Calculated properties

Compound & Symmetry & Method & Band-gap shift per unit pressure [meV/GPa] & Computed hydrostatic deformation potential of the gap (dE_g/dlnV) [eV] & Computed volume deformation potential of the minimum direct band gap [eV] & Bulk modulus under hydrostatic loading [GPa] \\
\hline
AgPSe$_3$ & C2/m & r2SCAN+rVV10 & 9.6 & -0.30 & 0.25 & 30.7 \\
RbAl3P6O20 & C2221 & r²SCAN & 75.0 & -4.61 & -4.03 & 61.4 \\